Calculated properties

Crystal & Space group & Case & Theory & Result \\
\hline
HfCuSr$_2$S$_5$ & Cmc2$_1$, no. 36 & - & DFT (r2SCAN) & elastic constant (C11) 126 GPa; elastic constant (C12) 30.8 GPa; elastic constant (C13) 37.8 GPa; elastic constant (C22) 77.5 GPa; elastic constant (C23) 37.3 GPa; elastic constant (C33) 79.0 GPa \\
FeCaB & P4/nmm, no. 129 & - & r2SCAN+rVV10 & nearest neighbours (Fe–B) 1.98 Å; nearest neighbours (Ca–Fe) 2.98 Å \\
Mg2WRh3 & P4/mmm & - & DFT (r2SCAN) & formation energy -0.35 eV/atom \\
Sr2ScRh4Sn3 & P-4m2 & 119Sn Mössbauer spectrum & DFT (r2SCAN) & mean isomer shift against CaSnO3 or SnO2 1.69 mm/s \\
Ni$_3$Ba$_2$F$_{10}$ & C2/m, no. 12 & - & r2SCAN+U & distance to the next valence band of its spin 0.01 eV \\
CrK$_2$P$_2$S$_7$ & C2/m, no. 12 & - & r2SCAN+rVV10 & band centre from the valence band top (filled shells, S 3p) -2.51 eV \\
Pt$_2$Ni$_2$Zr$_2$HfAs$_4$ & Pm, no. 6 & - & hybrid DFT (HSE06) & calculated band gap 0.00 eV \\
Hg$_2$CuLiBr$_6$ & P1, no. 1 & - & r2SCAN+rVV10 & field gradient Vzz (Li) -0.021 ×10²¹ V/m²; field gradient's asymmetry (Li) 0.30; quadrupole coupling size (Li) 0.020 MHz; highest NQR line (Li) 0.010 MHz; field gradient Vzz (Cu) 8.27 ×10²¹ V/m²; field gradient's asymmetry (Cu) 0.05 \\
InScSeS & R3m, no. 160 & - & DFT (r2SCAN) & electrons per atom (filled shells, S 3p) 4.8; band centre from the valence band top (filled shells, S 3p) -3.15 eV \\
LaPb$_2$KCl$_8$ & Pmmm, no. 47 & - & r2SCAN+rVV10 & nearest neighbours (Pb–Cl) 2.84 Å; nearest neighbours (La–Cl) 2.89 Å; nearest neighbours (K–Cl) 3.08 Å \\
TiIn2 & Cmmm & - & DFT (r2SCAN) & nearest neighbours (In–In) 2.88 Å; nearest neighbours (Ti–In) 2.97 Å \\
Ti$_2$Sr$_2$As$_2$OF$_2$ & I4/mmm, no. 139 & - & hybrid DFT (HSE06) & calculated band gap 0.52 eV \\
BaLi$_2$Cs$_2$I$_6$ & C2/m, no. 12 & - & r2SCAN+rVV10 & mean Bader basin volume (Cs) 44.0 Å³; mean Bader basin volume (Li) 4.4 Å³; mean Bader basin volume (Ba) 29.5 Å³; mean Bader basin volume (I) 63.5 Å³ \\
RhCo$_3$Hf$_4$ & R$\bar{3}$m, no. 166 & - & DFT (r2SCAN) & field gradient Vzz (Rh) -1.28 ×10²¹ V/m²; field gradient's asymmetry (Rh) 0.00 \\
C$_{12}$H$_8$O$_2$ & P2$_1$/c, no. 14 & - & r2SCAN+rVV10 & gap slope with pressure -145 meV/GPa; calculated gap slope with log volume 2.09 eV; calculated least direct gap slope with log volume 2.16 eV; hydrostatic bulk modulus 14.4 GPa \\
Cs$_3$KO$_6$ & R$\bar{3}$c, no. 167 & - & DFT (r2SCAN) & states at the Fermi level 1.04 per eV per atom \\